First-principles data

Calculations on C4H6N6O3 (C2/c) (ε_biax = -1.2% in the (001) plane) with r²SCAN+D3(BJ) (remark: doubtful) yield a hole effective mass (harmonic mean over directions) of 4.268 m_e. Calculations on Fe2GaC (P63/mmc) with r²SCAN+SOC (remark: not the ground state) yield a calculated electronic band gap of 0.00 eV. Calculations on HfCr2C2 (R-3m) (on the lattice of HfW2C2) with PBEsol yield a magnetic moment per atom of 0.47 μB per atom. With r²SCAN+D3(BJ), we obtain for vanadium zirconium platinum sulfide (VZrPt2S8) (P3m1) (P = 1 GPa) an average volume per atom of 18.8 Å³/atom. Calculations on Ti2FeCu intermetallic (P4/mmm) with r2SCAN yield an average volume per atom of 13.5 Å³/atom. Calculations on bismuth gallium oxide (BiGaO3) (R-3c) with MS0 yield a ΔE_f of -1.49 eV/atom. Calculations on magnesium lanthanum silver silicide (MgLaAgSi2) (I-4m2) with HSE06 yield an average volume per atom of 20.3 Å³/atom. Calculations on Cu6In2SnSb (P-6m2) with r2SCAN yield a density of electronic states g(E) within roughly 0.2 eV on either side of the Fermi level of 0.324 states/eV per atom.